| Compound | Symmetry | System | Method | Remark | Result |
|---|---|---|---|---|---|
| SrPtNiGa2 | P4/nmm | neutral Ni vacancy, 30-atom cell | HSE06 hybrid DFT | - | density of states within about 0.4 eV of the Fermi level 0.390 states/eV per atom |
| CuAl2Se3I | Cm | (010) surface, 9.7 Å film | rev-vdW-DF2 | doubtful: it includes the strain energy of another functional's geometry | surface energy 0.57 J/m2 |
| monoclinic Sr2ScSbO6 | - | (010) surface, 11.4-Å-thick slab | WC | - | ionization energy 5.77 eV |
| NaFeH3 | P6_3/mmc, no. 194 | Cr_{Fe}, substituted fraction x = 1/6 | r2SCAN meta-GGA | doubtful: the cells may differ in a second way, such as a distortion that only some of them made, so their differences needn't come from the stated change | substitution energy -0.89 eV |
| SrRhGa | P4/nmm, no. 129 | - | optB88-vdW | doubtful: it includes the strain energy of another functional's geometry | energy of formation -0.69 eV/atom |
| Cs2AgPbBr5Cl | I4mm, no. 107 | - | SevenNet-0 (machine-learned potential) | doubtful: the cells may differ in a second way, such as a distortion that only some of them made, so their differences needn't come from the stated change | energy of mixing from Cs2AgPbCl6 and Cs2AgPbBr6 in the I4/m structure 1.511 meV/atom |
| ZnGeN2 | I-42d | neutral O interstitial, 32-atom cell, from the pure elements | GGA-PBEsol | - | defect formation energy 1.76 eV |
| Y4As3Te | P63/mmc | neutral As vacancy (site 2 of 2), 48-atom cell | HSE06 hybrid DFT | - | density of states within about 0.4 eV of the Fermi level 0.259 states/eV per atom |
| YGaI4 | C2/m, no. 12 | - | rVV10 | doubtful | mean electron mass 0.82 m_e |
| BaZn2Sb2 | P4/nmm, no. 129 | (100) surface, 7.6-Å-thick slab | GGA-PBEsol | - | surface energy 0.47 J/m2 |
| MgCu2SiSe4 | Pmn21 | Sb substituting for Se (site 1 of 3), 1 in 16 | GGA-PBEsol | - | substitution energy 1.93 eV |
| Ta2NbGa2 | P4/mbm | (100) surface, 6.8 Å film | r2SCAN meta-GGA | - | mean distance to the nearest neighbour 2.609 Å; distance between the film's outermost nuclei 5.593 Å; shortest distance between two atoms 2.571 Å |